DFT results

* cubic Zr4BN3 (Pm-3m): PBEsol DOS near EF (about ±0.4 eV) 0.296 states/eV per atom
* tetragonal HfZrAg(110) (I4mm), 9.0 Å thick: rev-vdW-DF2 work function φ 3.99 eV
* monoclinic ordered Zr0.6Ti0.4N (C2/m), substitutional tungsten on the zirconium site (site 1 of 2), site fraction 1/15: r2SCAN substitution energy E_sub 3.76 eV
* orthorhombic YAu(100) (Cmcm), 11.1 Å thick: PET-OMat-S (machine-learned potential) surface energy σ 1.00 J/m^2